First-principles data

Q: What does r2SCAN meta-GGA give for K2AlInO4 (P2/m)?
A: The ⟨d⟩ from the Al site to its 6 NNs is 2.014 Å.